{"formula": "orthorhombic NiPtGeSi(0 1 0) slab", "sg": "Pmc2₁", "case": "t_film = 18.0 Å", "xc": "revPBE", "remark": "doubtful: it includes the strain energy of another functional's geometry", "surface energy [J/m2]": 1.53}